Relaxed structures from a DFT study of these cases:
- a Si vacancy with added 2 H near the interface of HfSiO4 on Si(001)
- a Si vacancy near the interface of HfSiO4 on Si(001)

They can include metastable forms and reference structures, such as a clean host or a free molecule. Learned potentials proposed many of the starting structures, and made any amorphous part.

A periodic cell (H6Hf19O88Si122, charge +1, net moment 1 μB), relaxed in r2SCAN:
235
Lattice="10.8885 0 0 0 10.8885 0 -1.2979 0.0441 32.6726" pbc="T T T"
O 9.254 1.418 0.132
O 1.221 3.926 0.052
O 3.61 6.808 0.074
Si 0.266 5.212 0.438
Si 4.842 5.762 0.423
Si 5.641 10.234 0.43
Si 8.114 2.493 0.619
Si 7.448 8.638 0.601
Si 10.36 0.338 0.678
Si 2.296 2.871 0.728
Si 2.562 7.916 0.71
Si 9.346 4.168 1.717
Si 6.496 1.224 1.752
Si 6.472 6.86 1.774
Si 3.859 9.516 1.84
Si 3.862 4.136 1.885
Si 9.203 9.554 1.865
Si 1.057 1.402 2.028
Si 1.12 6.712 2.046
Si 5.207 2.67 3.134
Si 7.907 5.474 3.07
Si 10.574 8.158 3.204
Si 2.483 10.872 3.212
Si 7.871 0.009 3.264
Si 10.596 2.832 3.274
Si 5.144 8.133 3.261
Si 2.524 5.411 3.368
Si 6.581 4.07 4.476
Si 9.208 6.802 4.546
Si 1.096 9.511 4.548
Si 3.822 1.371 4.557
Si 9.241 1.409 4.582
Si 6.516 9.514 4.6
Si 1.097 4.087 4.667
Si 3.842 6.811 4.676
Si 10.629 0.014 5.902
Si 7.894 2.75 5.938
Si 5.238 5.409 5.925
Si 10.594 5.473 5.944
Si 7.88 8.149 5.947
Si 5.16 10.892 5.939
Si 2.462 2.693 5.967
Si 2.443 8.182 5.964
Si 1.089 1.341 7.317
Si 6.531 1.369 7.275
Si 3.841 4.077 7.28
Si 9.255 4.098 7.312
Si 1.074 6.824 7.295
Si 6.545 6.782 7.327
Si 3.802 9.546 7.323
Si 9.262 9.534 7.259
Si 5.186 2.714 8.649
Si 2.467 5.455 8.621
Si -0.272 8.186 8.644
Si 7.892 10.88 8.626
Si -0.27 2.721 8.668
Si 7.908 5.436 8.703
Si 5.168 8.161 8.674
Si 2.446 10.888 8.707
Si 9.224 1.35 9.999
Si 3.837 1.379 10.023
Si 1.127 4.101 9.989
Si 6.523 4.059 10.034
Si 3.789 6.806 10.026
Si 9.274 6.836 10.016
Si 1.071 9.512 10.039
Si 6.548 9.528 10.02
Si -0.229 5.468 11.345
Si 7.865 2.672 11.403
Si 2.505 2.773 11.373
Si 5.154 5.428 11.373
Si 2.429 8.15 11.419
Si 7.915 8.169 11.397
Si -0.314 10.878 11.364
Si 5.195 10.898 11.391
Si 1.091 1.389 12.601
Si 9.286 4.079 12.624
Si 6.594 6.712 12.687
Si 3.754 9.606 12.707
Si 6.49 1.347 12.836
Si 3.844 4.111 12.815
Si 1.075 6.794 12.799
Si 9.238 9.54 12.786
H 5.82 7.504 13.674
H 4.494 8.855 13.768
Si -0.217 2.75 13.928
Si 2.403 0.09 14.003
Si 7.926 5.338 14.022
Si -0.301 8.164 14.148
Si 5.164 2.741 14.24
Si 2.475 5.47 14.186
Si 7.854 10.85 14.195
Si 9.316 1.444 15.268
Si 1.068 4.032 15.404
Si 9.107 6.814 15.394
Si 1.156 9.566 15.377
Si 3.68 1.379 15.497
Si 6.626 4.075 15.555
Si 3.668 6.703 15.783
Si 6.788 9.72 15.981
Si -0.144 0.179 16.59
Si -0.477 5.316 16.589
Si 5.657 5.908 16.663
Si 8.376 2.963 16.8
Si 2.013 2.435 16.901
Si 7.36 7.576 16.863
Si 2.718 8.566 16.854
Si 4.919 10.823 16.865
O 9.388 4.198 17.227
O 0.896 1.26 17.316
O 3.882 9.64 17.498
H 9.977 10.333 17.623
O 0.326 6.217 17.664
O 5.279 0.903 18.138
O 8.221 2.039 18.096
H 5.384 5.597 18.093
O 1.996 8.345 18.307
O 2.342 2.968 18.386
O 7.636 7.498 18.475
Hf 0.551 7.2 19.325
Si 4.733 1.032 19.647
O 3.103 0.657 19.656
O 9.877 8.591 19.776
O -0.321 0.461 19.854
Hf 8.823 1.729 19.977
Hf 1.493 2.127 20.04
O 9.795 5.902 20.001
O 4.131 7.763 20.043
Hf 3.148 9.445 19.967
O -0.141 3.28 20.154
O 4.324 5.071 20.246
O 7.486 0.399 20.303
O 5.051 2.471 20.276
O 1.939 6.274 20.283
O 8.297 3.652 20.433
Hf 8.213 7.297 20.37
O 1.228 9.192 20.435
Si -0.265 9.854 20.541
O 5.169 10.562 20.486
Si 9.683 4.407 20.721
Si 3.506 6.402 20.709
Si 4.217 3.661 21.036
O 2.671 3.223 21.122
O 7.562 8.996 21.262
Si 6.596 10.376 21.447
O 7.026 6.234 21.656
O 1.366 0.971 21.918
O 9.308 1.686 22.114
O 3.151 9.788 22.087
O -0.684 9.937 22.095
O 9.923 4.747 22.295
O 3.599 6.622 22.286
O 9.275 7.377 22.336
O 4.875 3.925 22.524
O 5.714 9.258 22.613
O 6.896 0.58 22.657
Si 2.649 0.325 22.753
O 3.819 1.383 22.927
Si 7.997 1.681 23.133
Si 9.643 6.056 23.221
Hf 7.329 8.02 23.2
Hf -0.206 0.413 23.345
Hf 6.538 5.055 23.345
Hf 4.119 8.204 23.348
O 7.306 3.121 23.377
O 5.718 6.977 23.907
O 2.071 8.006 24.034
O 1.834 0.037 24.135
O 8.234 5.931 24.058
Hf 4.573 2.698 24.217
O 0.033 6.201 24.172
O 8.885 1.011 24.362
O 7.822 9.157 24.661
Si 1.33 6.826 24.886
O 5.666 1.303 25.022
O -0.251 10.03 24.969
O 5.616 4.4 25.177
O 2.428 5.668 25.209
O 3.964 9.228 25.176
O 3.006 3.119 25.337
Hf 1.734 9.434 25.744
Hf 8.844 10.328 25.81
Si 2.517 4.397 26.21
O 0.949 7.679 26.21
Si 5.899 1.102 26.587
Si 4.527 9.272 26.7
O 7.437 0.69 26.926
O 1.056 4.28 26.932
O -1.062 1.176 26.954
O 5.651 8.166 27.067
O 5.058 10.732 27.096
Hf 5.705 4.43 27.223
O 1.19 10.614 27.246
O 5.607 2.502 27.303
O 3.576 4.62 27.45
O 8.966 9.172 27.409
O 3.156 9.098 27.529
O 7.623 4.717 27.738
Si 0.199 0.777 27.828
O 1.131 2.016 28.391
O 5.184 6.146 28.647
Si 5.796 7.653 28.626
Hf 8.399 1.102 28.686
Hf 0.594 4.092 28.779
O 9.564 3.208 28.891
Si 8.464 8.893 28.91
Si 8.643 4.602 28.988
O 7.379 7.678 29.007
O 3.545 0.848 29.055
O -0.926 5.614 29.056
O -0.599 0.313 29.196
O 5.247 3.81 29.543
O 7.834 10.269 29.474
Si 2.315 1.695 29.568
O 1.617 5.715 29.638
O 4.902 8.57 29.59
Hf 3.674 5.046 29.691
Hf 3.342 9.78 29.656
O 7.165 2.077 29.792
O -1.089 8.511 29.819
O 2.406 3.307 29.891
O 1.613 8.764 29.92
O 7.72 4.556 30.333
Si 6.543 3.406 30.43
Hf 0.175 7.014 30.382
O 1.585 0.657 30.593
Hf 0.199 10.093 30.728
O 3.989 5.378 31.583
O 3.85 10.26 31.56
O -0.944 6.092 31.715
H 6.579 8.277 31.907
O 6.113 3.193 31.967
O -1.03 10.779 32.045
O 0.41 8.415 32.055
H 1.704 2.205 32.316

A periodic cell (H6Hf19O88Si122, charge +1, net moment 1 μB), relaxed in r2SCAN:
235
Lattice="10.8885 0 0 0 10.8885 0 -1.2979 0.0441 32.6726" pbc="T T T"
O 9.254 1.418 0.133
O 1.221 3.925 0.052
O 3.61 6.807 0.074
Si 0.267 5.212 0.439
Si 4.842 5.762 0.423
Si 5.64 10.234 0.431
Si 8.114 2.492 0.619
Si 7.448 8.638 0.602
Si 10.36 0.338 0.678
Si 2.296 2.87 0.728
Si 2.562 7.916 0.711
Si 9.346 4.167 1.717
Si 6.496 1.223 1.753
Si 6.472 6.859 1.775
Si 3.859 9.516 1.841
Si 3.862 4.135 1.886
Si 9.203 9.554 1.865
Si 1.057 1.401 2.029
Si 1.12 6.711 2.046
Si 5.207 2.67 3.134
Si 7.907 5.474 3.071
Si 10.574 8.157 3.204
Si 2.483 10.872 3.212
Si 7.871 0.008 3.264
Si 10.596 2.831 3.275
Si 5.144 8.133 3.261
Si 2.524 5.411 3.368
Si 6.581 4.07 4.477
Si 9.208 6.801 4.547
Si 1.095 9.51 4.548
Si 3.821 1.371 4.558
Si 9.24 1.409 4.582
Si 6.515 9.514 4.601
Si 1.097 4.087 4.667
Si 3.842 6.81 4.676
Si 10.629 0.014 5.902
Si 7.894 2.75 5.938
Si 5.237 5.408 5.925
Si 10.594 5.473 5.944
Si 7.88 8.149 5.947
Si 5.16 10.892 5.94
Si 2.462 2.693 5.967
Si 2.443 8.182 5.965
Si 1.089 1.34 7.317
Si 6.531 1.369 7.276
Si 3.841 4.077 7.281
Si 9.254 4.098 7.313
Si 1.074 6.824 7.295
Si 6.545 6.782 7.327
Si 3.802 9.546 7.324
Si 9.262 9.534 7.26
Si 5.186 2.714 8.65
Si 2.467 5.455 8.621
Si -0.272 8.186 8.645
Si 7.892 10.88 8.626
Si -0.27 2.721 8.668
Si 7.907 5.436 8.704
Si 5.168 8.161 8.674
Si 2.446 10.888 8.707
Si 9.224 1.35 10
Si 3.837 1.378 10.024
Si 1.126 4.1 9.99
Si 6.522 4.06 10.034
Si 3.789 6.806 10.026
Si 9.274 6.836 10.016
Si 1.071 9.511 10.039
Si 6.548 9.528 10.021
Si -0.23 5.468 11.345
Si 7.865 2.672 11.404
Si 2.505 2.773 11.374
Si 5.154 5.429 11.374
Si 2.429 8.15 11.42
Si 7.914 8.169 11.398
Si -0.314 10.878 11.364
Si 5.194 10.898 11.392
Si 1.092 1.388 12.602
Si 9.286 4.079 12.624
Si 6.592 6.713 12.689
Si 3.756 9.604 12.708
Si 6.49 1.347 12.836
Si 3.844 4.111 12.815
Si 1.075 6.794 12.799
Si 9.238 9.54 12.786
H 5.82 7.505 13.679
H 4.495 8.852 13.769
Si -0.218 2.75 13.928
Si 2.404 0.089 14.003
Si 7.926 5.338 14.023
Si -0.301 8.164 14.148
Si 5.164 2.741 14.24
Si 2.475 5.471 14.186
Si 7.854 10.85 14.195
Si 9.316 1.443 15.268
Si 1.068 4.032 15.404
Si 9.107 6.813 15.394
Si 1.156 9.566 15.377
Si 3.68 1.379 15.496
Si 6.626 4.075 15.556
Si 3.668 6.703 15.783
Si 6.788 9.72 15.981
Si -0.144 0.179 16.59
Si -0.477 5.316 16.589
Si 5.657 5.909 16.664
Si 8.376 2.963 16.8
Si 2.013 2.435 16.901
Si 7.36 7.576 16.863
Si 2.718 8.566 16.854
Si 4.919 10.823 16.865
O 9.389 4.198 17.227
O 0.896 1.259 17.314
O 3.882 9.64 17.498
H 9.978 10.332 17.623
O 0.326 6.216 17.664
O 5.278 0.903 18.138
O 8.221 2.039 18.096
H 5.382 5.6 18.093
O 1.996 8.345 18.307
O 2.341 2.967 18.386
O 7.636 7.499 18.475
Hf 0.551 7.2 19.325
Si 4.733 1.032 19.647
O 3.103 0.656 19.657
O 9.877 8.591 19.776
O -0.321 0.461 19.854
Hf 8.823 1.729 19.977
Hf 1.493 2.127 20.041
O 9.795 5.902 20.002
O 4.13 7.763 20.043
Hf 3.147 9.445 19.967
O -0.141 3.28 20.155
O 4.324 5.07 20.246
O 7.486 0.399 20.302
O 5.051 2.47 20.276
O 1.939 6.274 20.283
O 8.297 3.652 20.433
Hf 8.213 7.297 20.37
O 1.228 9.192 20.435
Si -0.265 9.854 20.541
O 5.169 10.562 20.486
Si 9.683 4.407 20.721
Si 3.506 6.402 20.708
Si 4.217 3.661 21.036
O 2.671 3.223 21.122
O 7.562 8.995 21.262
Si 6.596 10.376 21.447
O 7.026 6.234 21.656
O 1.366 0.971 21.918
O 9.308 1.686 22.114
O 3.151 9.788 22.088
O -0.685 9.937 22.095
O 9.923 4.747 22.295
O 3.598 6.621 22.286
O 9.275 7.377 22.336
O 4.875 3.924 22.524
O 5.714 9.258 22.612
O 6.896 0.58 22.657
Si 2.649 0.324 22.753
O 3.819 1.383 22.928
Si 7.996 1.681 23.133
Si 9.643 6.056 23.221
Hf 7.328 8.019 23.2
Hf -0.206 0.413 23.346
Hf 6.538 5.055 23.345
Hf 4.119 8.203 23.348
O 7.306 3.12 23.377
O 5.718 6.977 23.907
O 2.07 8.005 24.034
O 1.834 0.037 24.135
O 8.234 5.931 24.058
Hf 4.574 2.698 24.217
O 0.032 6.201 24.173
O 8.884 1.01 24.362
O 7.822 9.156 24.661
Si 1.33 6.825 24.886
O 5.669 1.304 25.021
O -0.251 10.029 24.969
O 5.616 4.4 25.177
O 2.428 5.667 25.209
O 3.963 9.227 25.176
O 3.006 3.119 25.338
Hf 1.734 9.434 25.744
Hf 8.844 10.327 25.811
Si 2.517 4.396 26.21
O 0.95 7.678 26.21
Si 5.899 1.102 26.586
Si 4.526 9.273 26.699
O 7.436 0.688 26.927
O 1.057 4.28 26.932
O -1.063 1.175 26.954
O 5.652 8.169 27.068
O 5.053 10.735 27.094
Hf 5.705 4.431 27.222
O 1.189 10.613 27.246
O 5.609 2.502 27.303
O 3.576 4.62 27.449
O 8.967 9.172 27.409
O 3.155 9.098 27.53
O 7.623 4.717 27.738
Si 0.198 0.777 27.828
O 1.13 2.015 28.391
O 5.183 6.146 28.646
Si 5.796 7.653 28.626
Hf 8.398 1.101 28.686
Hf 0.594 4.092 28.779
O 9.564 3.208 28.891
Si 8.465 8.892 28.91
Si 8.643 4.602 28.988
O 7.379 7.677 29.008
O 3.545 0.848 29.055
O -0.926 5.613 29.056
O -0.599 0.313 29.196
O 5.248 3.81 29.543
O 7.834 10.268 29.474
Si 2.314 1.695 29.569
O 1.617 5.714 29.638
O 4.902 8.57 29.59
Hf 3.673 5.045 29.691
Hf 3.342 9.78 29.657
O 7.165 2.076 29.792
O -1.089 8.51 29.819
O 2.406 3.307 29.891
O 1.613 8.763 29.921
O 7.72 4.556 30.333
Si 6.543 3.406 30.43
Hf 0.175 7.013 30.382
O 1.585 0.656 30.593
Hf 0.199 10.092 30.728
O 3.989 5.378 31.582
O 3.85 10.26 31.561
O -0.945 6.091 31.716
H 6.578 8.277 31.908
O 6.113 3.193 31.967
O -1.03 10.778 32.045
O 0.41 8.415 32.055
H 1.704 2.204 32.316

A periodic cell (H6Hf19O88Si122, charge +1, net moment 1 μB), relaxed in r2SCAN:
235
Lattice="10.8885 0 0 0 10.8885 0 -1.2979 0.0441 32.6726" pbc="T T T"
O 9.244 1.398 0.14
O 1.201 3.907 0.066
O 3.595 6.787 0.082
Si 0.255 5.201 0.443
Si 4.83 5.744 0.427
Si 5.626 10.212 0.442
Si 8.105 2.474 0.622
Si 7.433 8.615 0.615
Si 10.353 0.318 0.678
Si 2.278 2.852 0.739
Si 2.55 7.901 0.715
Si 9.332 4.15 1.726
Si 6.483 1.207 1.757
Si 6.455 6.837 1.788
Si 3.847 4.116 1.891
Si 3.845 9.491 1.86
Si 9.191 9.537 1.869
Si 1.041 1.38 2.041
Si 1.105 6.699 2.053
Si 5.188 2.648 3.144
Si 7.885 5.45 3.086
Si 10.554 8.139 3.216
Si 2.462 10.848 3.229
Si 10.577 2.81 3.288
Si 5.128 8.102 3.282
Si 7.856 10.877 3.271
Si 2.504 5.391 3.373
Si 6.56 4.042 4.495
Si 3.806 1.345 4.571
Si 9.224 1.383 4.599
Si 9.189 6.779 4.557
Si 1.075 9.485 4.568
Si 6.503 9.49 4.61
Si 1.085 4.062 4.678
Si 3.827 6.77 4.697
Si 10.605 10.877 5.931
Si 2.442 2.664 5.986
Si 7.869 2.723 5.957
Si 5.209 5.359 5.962
Si 10.575 5.451 5.952
Si 7.859 8.125 5.966
Si 2.431 8.156 5.977
Si 5.144 10.865 5.954
Si 1.077 1.312 7.342
Si 6.517 1.33 7.298
Si 3.828 4.003 7.336
Si 9.238 4.074 7.318
Si 1.068 6.79 7.3
Si 6.516 6.756 7.337
Si 3.788 9.52 7.34
Si 9.238 9.505 7.292
Si 2.444 5.416 8.638
Si 5.163 2.614 8.725
Si -0.295 2.697 8.682
Si 7.877 5.411 8.703
Si 5.144 8.137 8.699
Si -0.268 8.162 8.653
Si 2.437 10.86 8.738
Si 7.857 10.851 8.672
Si 9.206 1.329 10.021
Si 6.511 4.015 10.036
Si 1.109 4.058 10.007
Si 3.757 6.78 10.036
Si 9.266 6.809 9.986
Si 1.064 9.494 10.064
Si 6.508 9.495 10.076
Si 3.837 1.242 10.153
Si -0.292 5.427 11.329
Si 7.825 2.633 11.428
Si 2.502 2.741 11.398
Si 5.142 5.404 11.352
Si 7.95 8.167 11.376
Si -0.315 10.878 11.387
Si 2.384 8.103 11.452
Si 5.129 10.681 11.623
Si 1.124 1.343 12.642
Si 9.267 4.04 12.639
Si 6.632 6.687 12.602
Si 3.808 4.14 12.81
Si 0.975 6.77 12.767
Si 9.217 9.571 12.805
Si 6.442 1.322 12.876
Si 3.708 9.218 13.054
H 5.868 7.555 13.531
Si -0.146 2.798 13.945
Si 7.907 5.343 14.015
Si 2.469 5.593 14.149
Si 2.395 10.893 14.075
Si 7.904 0.072 14.238
Si 5.125 2.785 14.243
Si -0.334 8.191 14.159
H 5.747 9.102 14.868
Si 3.811 7.4 15.018
Si 9.287 1.615 15.282
Si 1.097 4.144 15.422
Si 9.049 6.862 15.377
Si 3.639 1.424 15.492
Si 1.002 9.652 15.472
Si 6.507 4.218 15.56
Si 6.676 9.737 15.868
Si 5.492 6.255 16.303
Si -0.249 0.331 16.638
Si -0.517 5.383 16.568
Si 8.286 3.102 16.819
Si 2.72 8.682 16.768
Si 4.915 0.047 16.875
Si 2.001 2.508 16.903
Si 7.335 7.647 16.869
O 9.343 4.295 17.242
O 0.858 1.36 17.347
O 3.844 9.767 17.508
H 4.7 6.033 17.552
O 0.296 6.288 17.626
H 9.83 10.522 17.663
O 5.321 0.985 18.146
O 8.169 2.135 18.091
O 2.18 8.173 18.221
O 2.385 3.019 18.381
O 7.619 7.488 18.469
Hf 0.612 7.24 19.28
O 3.144 0.712 19.661
Si 4.767 1.086 19.655
O 9.912 8.613 19.737
O -0.316 0.514 19.824
Hf 3.233 9.47 19.889
Hf 8.835 1.78 19.953
Hf 1.525 2.165 20.024
O 9.844 5.939 19.991
O -0.114 3.314 20.134
O 4.19 7.793 20.099
O 4.355 5.104 20.234
O 1.277 9.279 20.226
O 7.515 0.43 20.28
O 5.099 2.512 20.296
O 1.964 6.317 20.294
O 8.33 3.699 20.434
Hf 8.25 7.312 20.355
Si -0.226 9.895 20.468
O 5.205 10.588 20.454
Si 9.723 4.446 20.71
Si 3.534 6.426 20.719
Si 4.245 3.701 21.033
O 2.699 3.261 21.113
O 7.601 9.021 21.242
Si 6.63 10.398 21.424
O 7.061 6.259 21.646
O 1.392 1.006 21.891
O 3.157 9.8 22.029
O -0.581 9.932 22.039
O 9.333 1.693 22.087
O 9.962 4.777 22.286
O 3.616 6.612 22.302
O 9.301 7.404 22.329
O 4.896 3.956 22.525
O 6.923 0.599 22.637
O 5.738 9.28 22.583
Si 2.674 0.338 22.709
O 3.848 1.391 22.903
Si 8.026 1.698 23.113
Si 9.67 6.082 23.213
Hf 7.35 8.041 23.178
Hf -0.174 0.418 23.308
Hf 6.567 5.074 23.34
Hf 4.138 8.223 23.317
O 7.341 3.14 23.358
O 5.741 7.001 23.887
O 8.26 5.951 24.049
O 2.094 8.018 24.016
O 1.861 0.042 24.093
Hf 4.585 2.712 24.2
O 0.054 6.222 24.171
O 8.917 1.021 24.337
O 7.845 9.178 24.641
Si 1.357 6.841 24.876
O -0.224 10.042 24.94
O 5.687 1.325 25.005
O 5.641 4.41 25.17
O 2.446 5.68 25.21
O 3.986 9.233 25.16
O 3.022 3.131 25.326
Hf 1.759 9.452 25.718
Hf 8.873 10.342 25.79
Si 2.531 4.404 26.206
O 0.978 7.702 26.196
Si 5.919 1.112 26.569
Si 4.545 9.28 26.686
O 7.457 0.7 26.907
O -1.043 1.183 26.945
O 1.072 4.283 26.929
O 5.663 8.169 27.059
O 5.078 10.741 27.074
Hf 5.72 4.435 27.214
O 1.21 10.627 27.222
O 5.624 2.506 27.296
O 3.591 4.621 27.447
O 8.986 9.182 27.391
O 3.176 9.112 27.52
O 7.635 4.716 27.74
Si 0.217 0.779 27.818
O 1.146 2.016 28.39
O 5.197 6.147 28.645
Si 5.81 7.655 28.617
Hf 8.414 1.101 28.672
Hf 0.608 4.091 28.775
O 9.577 3.205 28.889
Si 8.481 8.894 28.891
Si 8.654 4.596 28.991
O 7.395 7.68 28.989
O 3.557 0.842 29.063
O -0.916 5.609 29.059
O -0.583 0.306 29.182
O 5.259 3.809 29.545
O 7.849 10.268 29.458
Si 2.325 1.693 29.572
O 1.626 5.713 29.638
O 4.918 8.572 29.585
Hf 3.687 5.043 29.69
Hf 3.352 9.772 29.653
O 7.178 2.071 29.783
O -1.077 8.506 29.808
O 2.418 3.305 29.893
O 1.62 8.762 29.918
O 7.732 4.546 30.336
Si 6.554 3.396 30.428
Hf 0.179 7.007 30.384
O 1.589 0.658 30.595
Hf 0.205 10.091 30.724
O 3.987 5.371 31.587
O 3.84 10.237 31.57
O -0.939 6.081 31.72
H 6.561 8.251 31.92
O 6.118 3.176 31.963
O -1.031 10.769 32.043
O 0.413 8.41 32.054
H 1.68 2.186 32.324

A periodic cell (H6Hf19O88Si122, charge +2), relaxed in r2SCAN:
235
Lattice="10.8885 0 0 0 10.8885 0 -1.2979 0.0441 32.6726" pbc="T T T"
O 1.176 3.933 0.046
O 9.218 1.424 0.134
O 3.578 6.813 0.074
Si 0.239 5.234 0.421
Si 4.814 5.773 0.422
Si 5.62 10.247 0.439
Si 8.086 2.506 0.614
Si 7.417 8.641 0.592
Si 10.33 0.346 0.666
Si 2.254 2.88 0.717
Si 2.538 7.929 0.712
Si 6.463 1.238 1.745
Si 9.314 4.186 1.703
Si 6.436 6.872 1.771
Si 3.828 9.529 1.838
Si 9.168 9.56 1.849
Si 3.821 4.144 1.873
Si 1.017 1.413 2.022
Si 1.087 6.724 2.04
Si 5.162 2.676 3.122
Si 7.865 5.481 3.06
Si 7.83 0.014 3.249
Si 10.531 8.164 3.192
Si 2.438 10.878 3.201
Si 10.551 2.846 3.261
Si 5.102 8.142 3.252
Si 2.482 5.417 3.357
Si 3.782 1.369 4.54
Si 6.542 4.069 4.457
Si 9.171 6.799 4.53
Si 1.054 9.511 4.531
Si 9.202 1.408 4.559
Si 6.479 9.51 4.581
Si 1.061 4.086 4.65
Si 3.806 6.813 4.66
Si 10.58 0.015 5.884
Si 7.847 2.748 5.92
Si 5.197 5.411 5.907
Si 10.549 5.47 5.931
Si 7.833 8.146 5.933
Si 2.396 8.183 5.947
Si 5.113 10.887 5.923
Si 2.416 2.691 5.953
Si 6.495 1.348 7.246
Si 3.804 4.072 7.248
Si 9.22 9.522 7.232
Si 1.044 1.333 7.291
Si 9.221 4.077 7.288
Si 1.04 6.813 7.27
Si 6.517 6.762 7.309
Si 3.758 9.535 7.302
Si 5.142 2.709 8.61
Si 2.422 5.443 8.603
Si 5.124 8.144 8.649
Si -0.327 8.171 8.616
Si 7.852 10.868 8.611
Si -0.317 2.705 8.664
Si 7.874 5.411 8.692
Si 2.385 10.885 8.686
Si 9.186 1.321 9.995
Si 3.781 1.39 9.971
Si 6.505 4.001 9.999
Si 1.085 4.086 9.969
Si 3.761 6.778 9.997
Si 9.258 6.796 9.994
Si 1.006 9.497 10.001
Si 6.511 9.499 9.981
Si 5.141 0.025 11.303
Si 5.128 5.368 11.324
Si 7.828 2.634 11.421
Si 2.45 2.773 11.371
Si -0.255 5.441 11.365
Si 2.359 8.138 11.355
Si 7.876 8.127 11.357
Si -0.381 10.841 11.383
Si 1.047 1.361 12.583
Si 9.26 4.041 12.64
Si 6.587 6.626 12.618
Si 3.697 9.615 12.57
Si 6.432 1.27 12.812
Si 3.814 4.108 12.8
Si 1.079 6.78 12.793
Si 9.15 9.472 12.789
H 4.527 8.821 13.501
H 5.756 7.402 13.572
Si 2.384 0.062 13.968
Si -0.26 2.697 13.965
Si 7.893 5.306 14.052
Si 5.111 2.689 14.213
Si 2.634 5.645 14.202
Si -0.344 8.116 14.153
Si 7.62 10.638 14.211
Si 9.176 1.257 15.206
Si 1.149 4.09 15.327
Si 1.139 9.534 15.317
Si 3.637 1.347 15.49
Si 6.571 3.996 15.531
Si 9.08 6.774 15.45
Si 4.206 7.198 15.599
Si 6.175 9.179 15.779
Si -0.191 0.117 16.531
Si -0.504 5.173 16.571
Si 8.292 2.791 16.745
Si 5.649 5.766 16.765
Si 2.697 8.562 16.817
Si 1.95 2.441 16.856
Si 4.769 10.748 16.934
O 9.367 3.992 17.031
Si 7.325 7.419 17.007
O 0.79 1.298 17.136
H 10.006 10.275 17.621
O 3.615 9.736 17.675
O 0.207 5.83 17.829
O 1.8 7.931 17.964
O 5.33 0.82 18.142
O 8.185 1.972 18.11
H 5.101 5.318 18.067
O 2.274 2.921 18.354
O 7.687 7.525 18.584
Hf 0.583 7.079 19.267
O 3.208 0.764 19.73
Si 4.833 1.099 19.662
O -0.253 0.491 19.826
O 10.005 8.558 19.797
O 4.096 7.792 19.865
Hf 8.884 1.726 19.978
Hf 1.564 2.189 20.111
O 9.793 5.893 20.112
Hf 3.335 9.568 20.145
O 5.171 2.554 20.239
O -0.092 3.305 20.244
O 1.397 9.31 20.169
O 7.554 0.404 20.343
O 4.419 5.139 20.254
O 1.973 6.25 20.309
O 8.333 3.623 20.474
Hf 8.309 7.332 20.468
Si -0.118 9.866 20.462
Si 3.549 6.461 20.648
O 5.25 10.64 20.555
Si 9.699 4.399 20.811
Si 4.331 3.727 21.039
O 2.783 3.295 21.118
O 7.672 9.044 21.366
Si 6.682 10.408 21.511
O 7.098 6.267 21.728
O 1.436 1.04 21.96
O -0.443 9.909 22.042
O 9.371 1.653 22.118
O 3.688 6.778 22.205
O 3.19 9.846 22.172
O 9.908 4.74 22.39
O 9.342 7.407 22.431
O 4.968 3.966 22.538
O 5.758 9.27 22.633
O 6.949 0.62 22.709
Si 2.702 0.403 22.821
O 3.887 1.442 22.939
Si 8.077 1.705 23.159
Hf -0.145 0.397 23.341
Si 9.694 6.073 23.302
Hf 7.388 8.035 23.273
O 7.411 3.152 23.414
Hf 6.623 5.065 23.398
Hf 4.199 8.217 23.431
O 5.762 6.992 23.971
O 8.285 5.983 24.149
O 2.141 8.022 24.077
O 1.877 0.107 24.189
O 0.105 6.198 24.22
Hf 4.616 2.748 24.253
O 8.967 1.029 24.377
O 7.83 9.222 24.703
Si 1.393 6.846 24.929
O 5.677 1.33 25.05
O -0.205 10.016 24.966
O 5.662 4.421 25.201
O 2.502 5.696 25.239
O 4 9.309 25.216
O 3.036 3.142 25.358
Hf 1.776 9.461 25.777
Hf 8.905 10.363 25.836
Si 2.549 4.416 26.234
O 1.005 7.7 26.248
Si 5.936 1.135 26.612
Si 4.564 9.325 26.738
O 7.479 0.728 26.928
O 1.082 4.313 26.938
O -1.027 1.207 26.964
O 5.673 8.201 27.09
O 5.106 10.772 27.156
O 5.655 2.536 27.325
Hf 5.736 4.464 27.258
O 1.203 10.626 27.277
O 8.995 9.193 27.422
O 3.601 4.631 27.478
O 3.186 9.138 27.556
Si 0.225 0.808 27.847
O 7.648 4.756 27.765
O 1.159 2.046 28.401
Si 5.813 7.687 28.65
Hf 8.42 1.138 28.698
O 5.197 6.182 28.664
Hf 0.616 4.121 28.785
O 9.586 3.238 28.908
Si 8.48 8.923 28.921
Si 8.667 4.632 29.014
O 7.396 7.709 29.029
O 3.565 0.878 29.079
O -0.904 5.643 29.069
O -0.583 0.352 29.212
O 5.272 3.849 29.544
O 7.851 10.303 29.476
Si 2.334 1.725 29.588
O 1.636 5.745 29.641
O 4.916 8.603 29.614
Hf 3.686 5.075 29.697
Hf 3.35 9.807 29.665
O 7.184 2.104 29.809
O -1.073 8.543 29.828
O 2.421 3.337 29.913
O 1.621 8.786 29.937
Si 6.558 3.433 30.438
O 7.742 4.578 30.358
Hf 0.19 7.044 30.382
O 1.596 0.684 30.605
Hf 0.207 10.121 30.737
O 3.989 5.397 31.594
O 3.838 10.282 31.573
O -0.947 6.124 31.712
H 6.541 8.277 31.898
O 6.096 3.217 31.966
O -1.046 10.8 32.041
O 0.396 8.444 32.063
H 1.659 2.21 32.308
